Q: What does B3LYP-D4/C-PCM with 12 explicit outer waters give for the aqueous [Co(NH$_{3}$)$_{6}$]³⁺ ion (oct., spin mult. 1)?
A: The mean bond length from Co to ammonia is 1.977 Å, the number of hydrogen bonds donated to the outer waters is 10 and the number of hydrogen bonds accepted from the outer waters is 0.00.